DFT results

orthorhombic CLa4O3 (space group Cmmm) by r2SCAN => ΔEf -2.40 eV/atom
(21-31) hexagonal P3Sc7 surface (space group P6_3mc) by r2SCAN+rVV10 => γ_surf 1.54 J m⁻²
(111) cubic holmium stannate surface (space group Fd-3m) by r2SCAN (remark: may be polar) => γ_surf 1.63 J m⁻²
monoclinic Co3Ni5 (space group P2/m) by r2SCAN => modulus of rigidity (G) 102 GPa, Young modulus 265 GPa